Within r²SCAN, diamond (Fd-3m) with B on 3.12% of the C sites (5.5×10²¹ cm⁻³) (periodic array of neutral dopants, at the undoped r2SCAN lattice, site symmetry -43m) (remark: not checked against measurements) is found to have an average bond length around B of 1.583 Å, an off-centre displacement of boron of 0.00 Å and an average nearest-neighbor distance of the replaced atom in the undoped crystal of 1.541 Å.